Simulation summary

formula & space group & system & method & remark & me* [m_0] \\
\hline
rhombohedral ordered Mo0.25W0.75S2 & R3m & 2D sheet, 1-layer & DFT (PBEsol) & - & 0.35 \\
monoclinic Ge3 S3 Sb2 Te3 & Cm & - & DFT (LDA) & - & 0.17 \\
pyrite-type MgTe2 & Pa-3 & - & DFT (PBEsol) & - & 0.41 \\
monoclinic Bi3 S2 Sb1 Te4 & Cm & - & PBEsol+D3(BJ) & - & 0.12 \\
cubic ZnIn2S4 & - & - & DFT (PBE) & - & 0.11 \\
monoclinic Al4 F3 N3 & C2 & - & PBE+D3(BJ) & - & 0.36 \\
rhombohedral Au3 Nb1 S1 Se3 & R3m & - & PW91 & - & 0.21 \\
tetragonal ordered In0.25Ga0.25Al0.5Sb & I-42m & - & DFT (PBE) & - & 0.03 \\
AlIn3GaP5 & Pm & - & r2SCAN+D3(BJ)-ATM & - & 0.12 \\
CdZn4O5 & Cm & - & PBE+D4 & - & 0.07 \\
monoclinic Mg1 O3 Si1 & C2/m & - & DFT (PBE) & - & 0.42 \\
monoclinic ordered Ba0.5Sr0.5Hf0.5Zr0.5O3 & C2/c & - & DFT (PBE) & - & 0.59 \\
trigonal Nb2 O15 Sr5 Ta2 & P-3m1 & - & vdW-DF & - & 0.75 \\
rhombohedral Ge1 Mg1 N2 & R3m & - & DFT (PBE) & doubtful: the gap is so narrow that the bands may be inverted & 0.12 \\
monoclinic Mo1 S5 Se1 W2 & Cm & - & DFT (PBE) & - & 0.65 \\
monoclinic Ge1 N2 O1 Pb1 & Cm & - & mBJ & - & 0.37 \\
monoclinic ordered Sb2Se1.5Te1.5 & Pm & 2D sheet, 1-layer & PBE+D3(BJ) & - & 0.11 \\
tetragonal Ga1 In1 Te5 & I-4 & - & DFT (PBE) & doubtful & 0.21 \\
monoclinic ordered Ga0.5Al0.5Sb & Cm & - & DFT (PBEsol) & - & 0.05 \\
rhombohedral Hf1 S6 Ti1 Zr1 & R3 & - & DFT (LDA) & - & 0.61 \\
cubic F12 O8 Pb1 Sn1 Zr6 & F-43m & - & DFT (PBE) & - & 1.08 \\
rhombohedral SbI3 & R-3 & sheet, 2 layers & r2SCAN+D3(BJ) & - & 0.41 \\
HfSnGeSiO8 & P-1 & - & DFT (LDA) & - & 0.37 \\
orthorhombic ordered AlP0.2Sb0.8 & Imm2 & - & DFT (PBEsol) & - & 0.41 \\